Calculated properties

Q: What does r²SCAN shifted to the HSE06 gap give for Tl2SrSnO6 (R3)?
A: The refractive index at long wavelengths is 2.24, the electronic permittivity is 5.02, the refractive index at 589 nm is 2.56, the birefringence at long wavelengths is 0.061, the birefringence at 589 nm is 0.094 and the onset of direct absorption at 1 per μm is 2.06 eV.

Task: estimate the r²SCAN result for Nb2BC (Cmcm).
Answer: nearest neighbours (B–B) 1.83 Å and nearest neighbours (Nb–C) 2.14 Å

Task: estimate the HSE06 result for PaPuSe4 (P4/mmm).
Answer: calculated least direct gap 1.12 eV

Task: estimate the r²SCAN result for ErBO3 (C2/c) (remark: 4f levels left out).
Answer: energy above hull 0.0 meV/atom and density 7.10 g/cm³